Computed values

Sr16Sn7PoO32 (No. 10) / r²SCAN / mean atomic volume 15 Å³/atom
Zn15SnTe16 (No. 217), (110)-oriented surface / r2SCAN+rVV10 / surface energy 0.3 J/m^2
La8LuSc7SbAsSe12S8Br2 (No. 1), (001)-oriented surface / r²SCAN / surface energy 0.7 J/m^2
LaBiMgTiO6 (No. 146) / r²SCAN / ΔHf -2.9 eV atom⁻¹